Crystal, Space group, Method, 400–700 nm absorption cross section per volume of a sphere in water in the small-particle limit [μm²/μm³], 700–1350 nm absorption cross section per volume of a sphere in water in the small-particle limit [μm²/μm³]
CoGe4Pt, R-3m, DFT-r2SCAN, 13, 5.5
MgRh8, I4/mmm, DFT-r2SCAN, 8.1, 1.8
AuCa3Zn2, P4/mmm, DFT-r2SCAN, 39, 3.7
Sr2IrSi, R3m, r2SCAN+rVV10, 30, 9.1
Rh2Ta3V3, R32, DFT-r2SCAN, 11, 2.7
CoFeLa6Mg2, R3m, DFT-r2SCAN, 20, 6.2
Ca2IrPt3Ga4, P-4m2, DFT-r2SCAN, 22, 5.1
AuPt6Rh, P4/mmm, DFT-r2SCAN, 12, 2.1
AgPd2Ti, P4/mmm, DFT-r2SCAN, 9.9, 4.1
VW3Cr4, P4/mmm, DFT-r2SCAN, 8.3, 3.3
Ca2Pt3ScSi4, P-4m2, DFT-r2SCAN, 21, 7.7
AuNb2Te4, P3m1, r2SCAN+rVV10, 8.9, 2.3
Sr2PtAu, P4/mmm, DFT-r2SCAN, 24, 11
Hf2TiPdN, P4/mmm, DFT-r2SCAN, 15, 5.2
AlCu, P4/nmm, DFT-r2SCAN, 8.3, 3.1
Ge3PtSc3, C2/m, DFT-r2SCAN, 13, 6.7